Computed values

Formula, Case, Functional, Remark, Result
breakdown of CHOH already adsorbed on Al/Ru-terminated RuAl(110) into CH* and OH*, -, rev-vdW-DF2, this method missed its lab check, activation energy from the adsorbed reactant 0.03 eV
a Ga vacancy near the interface of pseudomorphic Al0.25Ga0.75N on GaN(0001), "6.1 Å into the Al0.25Ga0.75N from interface 2, the N face, (000-1), of GaN against Al0.25Ga0.75N, at a site bonded to 4 N", HISS, one site in one model; the defect moves or rebonds away from this site; includes a wider rearrangement of the stack; not converged with the cell's size; the same calculation in HSE06 missed its lab check, "E(+4/+3) − EV, with EV of GaN 0.40 eV; E(+3/0) − EV, with EV of GaN 0.96 eV"
F diffusion along the coincidence interface of W(001) with TiN(001), "matched at 8:9 surface cells, rotated by 45°, TiN strained by -0.2% and -0.2%", RPBE, the same calculation in r2SCAN missed its lab check; an idealized interface, "activation energy for diffusion along [010] (including any defect formation energy) 2.21 eV; activation energy for diffusion along [-100] (including any defect formation energy) 2.21 eV; minimum activation energy over directions, referenced to bulk diffusion 1.07 eV; activation energy in the easiest direction minus the bulk value, plus the segregation energy -3.78 eV"
"gas-phase protonolysis of MeCpPtMe3 by CH3CH2OH, giving Pt(CH3CH2O)(CH3)3 and MeCpH", MeCpH: 1-methylcyclopentadiene, r²SCAN-D4//ωB97X-D3(BJ), the same calculation in ωB97M-V missed its lab check on transition metals' reaction enthalpies, ΔH_rxn at 298 K 126.9 kJ/mol